Calculated properties

At the TASK level, B on Si's site with added H near the interface of nitrided SiO2 on 4H-SiC(11-20) (1.9 Å into the 4H-SiC from interface 1) (remark: one site in one model; shallow levels aren't counted) shows a most stable charge state from the VBM to the CBM of 4H-SiC of 0.00 e.